DFT results

GGA-PBE predicts that InGa2AlO6 (R3) (remark: doubtful) has a hole effective mass (harmonic mean over directions) of 1.671 m0. rev-vdW-DF2 predicts that molybdomenite (lead(II) selenite) (uniaxial strain ε = +0.5% along [100]) has a hole effective mass (harmonic mean over directions) of 2.048 m0, a strain energy Es of 0.049 meV atom⁻¹ and a tension-positive uniaxial stress of 0.314 GPa.